* interstitial O in amorphous In-Ga-Zn oxide (In:Ga:Zn = 3:1:1), at a site where it rests at charge 0 as a peroxide ion, with O bonded to In at 2.19 Å, In at 2.25 Å, and O bonded to Zn at 2.05 Å, In at 2.23 Å: DD-PBE0 (remark: a learned potential made the glass; not checked against measurements, and a related check on crystals missed; a single hole may be bound too weakly; one site in one model; includes a lasting rearrangement of the glass) effective correlation energy U -0.82 eV
* interstitial O in non-crystalline Ga-Zn oxide of metal ratio Ga:Zn = 5:1, at the position where it settles into a peroxide moiety at charge 0, one O bridging Ga atoms at 1.93 and 1.95 Å, the other bridging Ga atoms at 2.02 and 2.04 Å: DFT-HSE06 (remark: a learned potential made the glass; not checked against measurements, and a related check on crystals missed; a single hole may be bound too weakly; one site in one model; includes a lasting rearrangement of the glass) effective correlation energy U -0.57 eV
* interstitial O in non-crystalline In-Ga oxide of metal ratio In:Ga = 2:1, local structure when q = 0: peroxide unit, one O bound to Ga/In at 1.98/2.26 Å, the other to In/In at 2.22/2.24 Å: DD-PBE0 (remark: a learned potential made the glass; not checked against measurements, and a related check on crystals missed; a single hole may be bound too weakly; one site in one model) effective correlation energy U -0.85 eV
* C vacancy (V_C) near the interface of SiO2 with the polar basal faces of 4H-SiC, 1.3 Å beneath the SiO2-covered (0001) Si face of 4H-SiC, interface 1, site coordinated to 4 Si: TASK (remark: one site in one model; the defect moves or rebonds away from this site; includes a wider rearrangement of the stack; the same calculation in HSE06 missed its lab check) effective correlation energy U (charge +1) 0.07 eV, effective correlation energy U (charge 0) 1.03 eV